{"compound": "gaseous AlCl(OPh)", "system": "name: chloro(phenoxo)aluminium", "method": "ωB97M-V//ωB97X-D3(BJ)", "remark": "not checked against measurements", "EA_adiab [eV]": 2.39}
{"compound": "monoclinic HfO2", "space_group": "P21/c, no. 14", "system": "point defect Ni_i, charge +1, spin 1/2, about Ci symmetry, nucleus: O with 1 Ni at 1.99 Å and 3 Hf at 2.11 to 2.16 Å, 1.99 Å from the atom with the most spin, mean of 2 alike", "method": "PBEsol on HSE06 geometries", "Fermi contact hyperfine coupling a_iso of ¹⁷O [MHz]": -33.8, "¹⁷O anisotropic hfi parameter (A∥ − a)/2 [MHz]": -9.76, "¹⁷O quadrupolar coupling constant C_Q [MHz]": 2.21, "N↑ − N↓ in the atom's Voronoi cell [electrons]": 0.055}
{"compound": "rutile TiO2 with 1 Ti replaced by Zr in a supercell of 8 formula units", "system": "(101) film clamped to the lattice of MoO2, space group P1, the ideal rutile cell's axes, single domain at 0 K and fixed strain", "method": "LDA", "remark": "the same calculation in r2SCAN+rVV10 missed its lab check; for one orientation of the dopants; the cell is polar, so this may be a frozen ferroelectric's response; undoped rutile TiO2 comes out much too soft", "minimum eigenvalue of the total (electronic + ionic) dielectric tensor": 116, "second-largest eigenvalue of the total (electronic + ionic) dielectric tensor": 170, "static dielectric constant κ along the highest-permittivity principal axis": 220}
{"compound": "gaseous TaF4(NCO)", "system": "name: tetrafluoro(isocyanato)tantalum", "method": "binary-encounter-Bethe (BEB) theory on Hartree-Fock orbitals with an ωB97M-V threshold", "remark": "not checked against measurements; Hartree-Fock's electronic state may differ from DFT's", "total electron-impact ionization cross section at the peak [Å²]": 10.4, "incident electron energy at maximum ionization cross section [eV]": 116}
{"compound": "an adlayer of atomic Cl on Al/Ir-terminated IrAl(110)", "system": "1.02 nm² cell", "method": "optB88-vdW//rev-vdW-DF2", "remark": "not checked against measurements", "average formation energy per adsorbed species at 8.8 per square nanometre, relative to Cl2 in the gas phase [eV]": -1.79, "average formation energy per adsorbed species at 11.7 per square nanometre, relative to Cl2 in the gas phase [eV]": -1.39}
{"compound": "CH2CCH2 adsorbed on the Co (0001) facet", "method": "rev-vdW-DF2", "remark": "this method missed its lab check on binding energies; the program warned about an electronic state", "ΔG_ads (harmonic approximation, 200 °C, 10 Pa) [eV]": -0.54, "ΔG_ads (harmonic approximation, 300 °C, 10 Pa) [eV]": -0.28, "ΔG_ads (harmonic approximation, 400 °C, 10 Pa) [eV]": -0.02}
{"compound": "organosilicate glass (SiCOH) with two methyl groups to three Si (modelled as Si27C18O45H54)", "system": "reaction Si-O + CH3OH → Si-OCH3 + H-O of one molecule with one Si-O bond, at one 1.63 Å bond picked for a low transition state, with the attacked Si bonded to 4 O, and the leaving O to 2 Si at an angle of 134° to the bond", "method": "PBE0-D3(BJ) on r2SCAN+rVV10 geometries", "remark": "barely checked against measurements; the glass is a bond-switching model; probably about 0.2 eV too low, to judge by coupled cluster on molecules", "transition-state energy relative to the gas-phase molecule and pristine glass [eV]": 0.93, "activation barrier ΔE‡ referenced to the molecule's most stable precursor state at the bond [eV]": 1.42}
{"compound": "otherwise H-terminated Si(001)-2×1", "system": "band of the Si-H stretch of SiH2 bonded to two Si (the lower in wavenumber of 2 such; one mode per cell) at the reacting site before the step Cl* + H* → HCl(g) (with one atom from each of two neighbouring top atoms that aren't dimerised (SiH-Cl and SiH-H); each site atom also has an outer H), 2.4 nm² cell", "method": "rev-vdW-DF2", "remark": "not checked against measurements", "IR intensity per cell from the dynamic dipole normal to the surface [km/mol]": 2.9}
{"compound": "AlHMe2 adsorbed on Ru(0001), with a quarter layer of O in hcp hollows (2×2)", "system": "coverage 0.99 per nm², intact", "method": "vdW-DF2", "remark": "partly dissociated, with a bond stretched by over 18%; at best metastable, as a reacted form is lower in r2SCAN+rVV10", "shortest bond from adsorbate H to surface Ru [angstrom]": 1.74}
{"compound": "vapor-phase ligand metathesis of B(CH3)3 with SiH2Cl2 giving BCl(CH3)2 and SiH2ClCH3", "method": "ωB97M-V//ωB97X-D3(BJ)", "κ_Eckart (highest TS, 100 °C)": 1, "κ_Eckart (highest TS, 200 °C)": 1, "κ_Eckart (highest TS, 300 °C)": 1, "κ_Eckart (highest TS, 400 °C)": 1}
{"compound": "gas-phase electron-impact dissociative ionization e + SeF5 → SeF4⁺ + F + 2e", "method": "B2GP-PLYP-D3(BJ)//ωB97X-D3(BJ)", "remark": "not checked against measurements", "thermochemical reaction threshold ΔE(0 K) [eV]": 13.62}
{"compound": "MgAl2O4 spinel", "space_group": "Fd-3m", "system": "Co on Mg's site", "method": "DD-RSH-CAM", "remark": "less sure for a partly filled d or f shell; the carriers may be the host's own; a charge may not be stable; the host's gap may be too wide; this method missed its lab check", "(1+/3+) transition level above the valence band [eV]": 0.81, "(1+/3+) transition level below the conduction band [eV]": 8.42}
{"compound": "free-standing rock-salt (Fm-3m) GaN(110) slab with 16 cation layers", "system": "bare", "method": "r2SCAN+rVV10", "remark": "the same calculation in HSE06 missed its lab check; the k-mesh can miss a band edge", "E_vac − E_VBM(bulk) averaged over both surfaces [eV]": 5.67}
{"compound": "rutile TiO2 with 1 Sn for Ti in 8 formula units", "system": "(110) film at -2% biaxial strain, space group C2/m, the ideal rutile cell's axes a ≤ b, single domain at 0 K and fixed strain", "method": "LDA", "remark": "the same calculation in r2SCAN+rVV10 missed its lab check; undoped rutile TiO2 comes out much too soft", "minimum eigenvalue of the total (electronic + ionic) dielectric tensor": 55.0, "second-largest eigenvalue of the total (electronic + ionic) dielectric tensor": 63.6, "static dielectric constant κ along the highest-permittivity principal axis": 101}
{"compound": "gas-phase reaction BiCl2I → BiCl2 + I", "method": "ωB97M-V//PBE0-D3(BJ)", "remark": "not checked against measurements", "BDE at 298 K [kJ/mol]": 175.4, "ΔG_rxn at 298 K and 1 bar [kJ/mol]": 138, "ΔG_rxn at 500 K and 1 bar [kJ/mol]": 112, "ΔG_rxn at 700 K and 1 bar [kJ/mol]": 85}
{"compound": "melt-quenched amorphous InGaZnO4 (quench rate 3 K/ps)", "system": "O atom (bonded to 1 In, 1 Ga and 2 Zn; 2.88 Å from the defect) at interstitial H (charge -1; as H on metal; nearest metals In at 1.7 Å, Zn at 2.5 Å, Ga at 2.7 Å, Ga at 2.7 Å and Ga at 3.6 Å)", "method": "HSE06 on r2SCAN geometries", "remark": "such values missed their lab check; a learned potential made the glass; usually not the lowest form at this charge; includes a lasting rearrangement of the glass", "¹⁷O quadrupolar coupling constant C_Q [MHz]": 3.05}
{"compound": "thermal-mode ALD of Mo3Si, step 1 MoO2Br2, step 2 SiH2Cl2, on the Si-terminated Mo3Si(110) growth surface", "system": "doses: 10 Pa for 2 s then 100 Pa for 10 s, with 5 s purges", "method": "a mean-field microkinetic model on optB88-vdW//rev-vdW-DF2 (worse than guessing on published processes)", "remark": "this model missed its lab check; some by-products' volatility is assumed; saturation is unsure, as dense layers rebuild the surface; no growth of Mo3Si, with solid SiO2 favoured; that may be false, as this functional puts deposition too far uphill; not yet steady", "net Mo growth per cycle at 100 °C [atoms/nm²]": 0.0072, "net Si growth per cycle at 100 °C [atoms/nm²]": 0.014}
{"compound": "free pair of neutral chromium and strontium atoms", "system": "lowest electronic state found, relative to the separate atoms", "method": "scalar-relativistic MP2", "remark": "not checked against measurements", "two-body interaction energy at 0.8 Å separation [eV]": 309.1, "two-body interaction energy at 0.9 Å separation [eV]": 186.6, "two-body interaction energy at 1 Å separation [eV]": 118.0, "two-body interaction energy at 1.1 Å separation [eV]": 74.73, "two-body interaction energy at 1.2 Å separation [eV]": 47.53, "two-body interaction energy at 1.3 Å separation [eV]": 30.31}
{"compound": "amorphous GaZnO_x (Ga/Zn = 1/1)", "system": "Ga atom (neighbours O at 1.80, 1.82, 1.83 and 1.88 Å; nearest metal Ga at 2.90 Å; 2.25 Å from the defect) at interstitial H (charge +1; as a hydroxyl; nearest metals Ga at 2.2 Å, Zn at 2.4 Å, Zn at 2.5 Å, Zn at 2.6 Å and Ga at 2.7 Å)", "method": "LAK on r2SCAN geometries", "remark": "such values missed their lab check; a learned potential made the glass", "⁷¹Ga quadrupole coupling constant (C_Q) [MHz]": -13.0, "quadrupolar asymmetry parameter η_Q": 0.52}
{"compound": "YAG (Y3Al5O12)", "space_group": "Ia-3d, no. 230", "system": "point defect Ta_i", "method": "r²SCAN", "remark": "this charge state isn't settled", "distance between Ta and its nearest neighbor O in the +1 charge state [angstrom]": 1.93}
{"compound": "free pair of neutral lithium and tantalum atoms", "system": "lowest electronic state found", "method": "scalar-relativistic r2SCAN", "energy of the second-lowest electron configuration found relative to the lowest at r = 0.4 Å [eV]": 0.13, "energy of the second-lowest electron configuration found relative to the lowest at r = 0.45 Å [eV]": 0.26, "energy of the second-lowest electron configuration found relative to the lowest at r = 0.5 Å [eV]": 0.59, "energy of the second-lowest electron configuration found relative to the lowest at r = 1 Å [eV]": 0.96, "energy of the second-lowest electron configuration found relative to the lowest at r = 1.1 Å [eV]": 0.77, "energy of the second-lowest electron configuration found relative to the lowest at r = 1.2 Å [eV]": 0.58}
{"compound": "dissociation of CoHF2 into CoF2 and H in the gas phase", "method": "ωB97M-V//ωB97X-D3(BJ)", "remark": "not checked against measurements", "bond dissociation energy at 0 K [eV]": 1.19}
{"compound": "hexagonal AlN", "space_group": "P63mc, no. 186", "system": "(10-10) face, wurtzite structure, 18.8 Å slab, relaxed in the 1×1 cell, cut between atomic planes 1.79 Å apart, with Al and N outermost on both sides, for the Al atom 0.72 Å below the outermost atom", "method": "r²SCAN", "atomic displacement along the outward surface normal from the bulk-truncated position [angstrom]": 0.13, "lateral displacement relative to the bulk-terminated position [angstrom]": 0.70, "q_Bader [e]": 2.42, "minimum Al-N distance [angstrom]": 1.81}
{"compound": "cyclo[CH(SiCl2)CHCHCHCH]* → cyclo[CH(SiCl)CHCHCHCH]* + Cl* on Co/Si-terminated CoSi2(110)", "method": "harmonic transition-state theory on r2SCAN+rVV10//rev-vdW-DF2", "remark": "the same calculation in rev-vdW-DF2 missed its lab check on barriers", "log10(k_f/s⁻¹) at 200 °C": 8.8, "log10(k_f/s⁻¹) at 300 °C": 9.7, "log10(k_f/s⁻¹) at 400 °C": 10.2, "log10 of the backward rate constant in site⁻¹ s⁻¹ at 300 °C and unit coverages": 11.0}